DFT results

PBEsol gives aluminum on the indium site in Ag$_7$In in Fm-3m (1 in 4) a density of states within about 0.4 eV of the Fermi level of 0.247 states/eV per atom.